Crystal, Symmetry, System, Functional, Remark, Result
cubic In₂O₃, -, "nearest-neighbor Va_In–N_O pair, on In bonded to 6 O at 2.19 Å on average, magnetization 0 μB per cell at charge +2 and 1 μB per cell at charge +1", DFT (r2SCAN), it has rearranged away from the named sites; one charge is never the lowest (negative U); the host also self-traps holes; such energies were too low in their lab check, "vertical luminescence energy for valence-band hole capture, initial defect charge +1 0.24 eV"
Os-for-Pt substitution in a freestanding 1T-phase PtS₂ monolayer, -, -, hybrid DFT (HSE06), the defect holds the carrier little better than the perfect sheet does; such values missed their lab check, (1-/2-) thermodynamic transition level above the valence band edge 3.19 eV; (1-/2-) thermodynamic transition level below the conduction band edge -0.50 eV; position of the -1/-2 defect transition level relative to E_vac -3.83 eV
BHOC(CF₃)(CHC(CF₃)(O))(a) → BOC(CF₃)(CHC(CF₃)(O))(a) + H(a) on iridium(100), -, -, optB88-vdW//rev-vdW-DF2, the same calculation in rev-vdW-DF2 missed its lab check; the saddle is mainly another motion than the bond's breaking, energy barrier for the surface reaction from the adsorbed initial state 0.20 eV
sphalerite (ZnS), -, "S_Zn defect, net magnetization 0 μB (q = 0), 1 μB (q = -1)", HSE06 + one-dimensional multiphonon theory, "the carrier changes its orbital on the way; one vibration describes it poorly; from an extrapolated curve; such values missed their lab check badly, and real capture can be far faster", "direct MPE electron capture cross section at 300 K (initial charge 0) 1.8e-15 cm²; direct MPE electron capture cross section at 150 K (initial charge 0) 3.2e-15 cm²; direct MPE electron capture cross section at 450 K (initial charge 0) 1.3e-15 cm²; nonradiative electron capture coefficient at 300 K, direct multiphonon emission, for a center initially in charge state 0 4.8e-08 cm³/s; Ea of the electron capture cross section around 300 K, defect initially in charge state 0 -0.02 eV"
HfZrO4, Pc, "W on Hf's site next to interstitial H, polar orthorhombic phase, Hf and Zr in alternate (001) planes, charge 0, C1 symmetry, local vibrational mode: the highest of 3, mainly a stretch of W-H", DFT (r2SCAN), -, deuterium isotopic shift Δν in the harmonic approximation (D substituted for the defect H) -605.8 cm-1; harmonic frequency ratio r = ω(H)/ω(D) for deuterium substitution of the defect's hydrogen 1.408
Ru, "P6₃/mmc, no. 194", "ordered alloy with nickel at a site fraction x = 1/16 on the ruthenium sublattice, charge-neutral Ru₁₅Ni cell with P6̄m2 symmetry, under [0001] uniaxial tensile stress, remaining stresses zero", DFT (r2SCAN), "run without spin, though a magnetic state lies lower at the highest stress", lateral strain normal to both the tensile axis and [21̄1̄0] at 1% elongation -0.2 %; lateral strain normal to both the tensile axis and [21̄1̄0] at 2.5% elongation -0.6 %; lateral strain normal to both the tensile axis and [21̄1̄0] at 5% elongation -1.0 %; lateral strain normal to both the tensile axis and [21̄1̄0] at 7.5% elongation -1.4 %; lateral strain normal to both the tensile axis and [21̄1̄0] at 8.8% elongation -1.6 %; lateral strain normal to both the tensile axis and [21̄1̄0] at 10% elongation -1.9 %
amorphous In-Ga-Zn oxide (In:Ga:Zn = 10:1:1), -, "O atom (neighbours In at 2.04 Å (which has 6 O), In at 2.12 Å (6 O), In at 2.13 Å (6 O); 3.47 Å from the defect) at an O vacancy holding one H (charge +1; as H on metal; the missing O was bonded to 4 In; nearest metals In at 2.0 Å, In at 2.5 Å, In at 2.6 Å, In at 3.4 Å and In at 4.2 Å)", LAK ΔSCF on r2SCAN geometries, "not checked against measurements; a learned potential made the glass; without the cell's charged background, about 0.2 eV higher per unit of positive charge", O 1s XPS binding energy shift vs. the mean over O atoms in the defect-free film -0.46 eV
V_S–H complex near the a-Al₂O₃/1L-MoS₂ interface, -, "interface 1, 1.5 Å deep in the monolayer MoS₂", r2SCAN+rVV10, one site in one model; not checked against measurements, "H binding energy at fixed charge state q = 0 (free-atom reference, positive = bound) 2.70 eV; H binding energy at fixed charge state q = -2 (free-atom reference, positive = bound) 2.56 eV; ΔEb (positive if bound) vs. a free H atom, EF = (E_VBM + E_CBM)/2 of monolayer MoS₂ 2.70 eV"
near-interface V_Ga at HfO₂/GaAs(110), -, "3.3 Å into the GaAs from interface 2, the lower (110) face of GaAs against HfO2, at a site bonded to 4 As, Fermi level at the VBM of GaAs, against α-Ga", DFT (r2SCAN), one site in one model; a broken-symmetry spin state; not checked against measurements, formation energy of the defect with charge q = -1 3.43 eV
unsupported 6-cation-layer (001) slab cleaved from ferroelectric o-Hf₀.₅Zr₀.₅O₂ (Pca21), -, "polar along c, Hf and Zr alternating plane by plane, 1×2 supercell, 2 OH⁻ added to the positive end and 2 H⁺ added to the negative end of the polarization, 2 Ga replacing Hf and 1 missing O per 53 Å² cell, dopants placed in the outermost cation layer at the positive end", r2SCAN+rVV10, not checked against measurements, "mean Δ bond vector, doped vs undoped, cation layer 1 from the positive end of the polarization 0.48 angstrom; mean Δ bond vector, doped vs undoped, cation layer 2 from the positive end of the polarization 0.14 angstrom; mean Δ bond vector, doped vs undoped, cation layer 3 from the positive end of the polarization 0.06 angstrom; mean Δ bond vector, doped vs undoped, cation layer 4 from the positive end of the polarization 0.02 angstrom; mean Δ bond vector, doped vs undoped, cation layer 5 from the positive end of the polarization 0.01 angstrom; mean Δ bond vector, doped vs undoped, cation layer 6 from the positive end of the polarization 0.00 angstrom"
α-Al₂O₃, -, "nearest-neighbor Oᵢ–Cl_O pair, charge 0, spin 1/2, about C1 symmetry, nucleus: Al with 4 O at 1.77 to 1.85 Å and 1 Cl at 2.28 Å, 2.93 Å from the atom with the most spin", PBEsol on HSE06 geometries, this charge is never the stable one, ²⁷Al nuclear quadrupole coupling constant (NQCC) 14.2 MHz; atomic spin population (Voronoi partitioning) -0.002 electrons
isolated Zn adatom on 2 ML of pseudomorphic Zn on Cu(100), -, -, RPBE, "not checked against measurements; a lower route may have been missed; a lower site may have been missed; the adatom is metastable, as it's lower once it enters or rearranges the surface; it may sink or react before it hops; the adatom is partly embedded, or the surface buckles under it; probably depends on the cell's size; the added element's arrangement is assumed", "surface migration energy by the hopping mechanism, easiest direction 0.085 eV; Ed (hopping, second easiest direction) 0.139 eV"